DFT results

* ordered Sn0.75Ge0.25PO4 (space group P2_1): HSE06 theoretical electronic band gap 4.8 eV
* ThYSi2 (space group Cmcm): r²SCAN crystal density 6.82 g/cc, energy above the convex hull of competing phases -7 meV per atom, atomization energy per atom 5.67 eV per atom, density of states at the Fermi level 0.61 per eV per atom